Computed values

Calculations on the reaction B-O-H* + ZnEt2 → B-O-ZnEt* + C2H6 (next cycle's ligand exchange; following O-H* + BCl3 → O-BCl2* + HCl and then O-BCl2* + H2O → O-BCl(OH)* + HCl and then O-BCl(OH)* + H2O → O-B(OH)2* + HCl; the grafted B is bonded to one O of the surface) on α-cristobalite SiO₂(101) with a single-silanol density of 4.9 nm⁻² (A_cell = 1.63 nm²) with RPBE//r²SCAN+rVV10 (remark: not checked against measurements) yield an energy of adsorption of the unreacted species (exothermic taken as negative) of 0.42 eV, an energy of the separated products relative to the separated reactants of -0.79 eV, a reaction energy from separated reactants to separated products at the most favorable site found of -0.73 eV, a reaction energy ΔE from non-interacting reactants to adsorbed products, desorption not included of -0.64 eV and an energy change on desorption of the product molecule (adsorbed → gas) of -0.15 eV.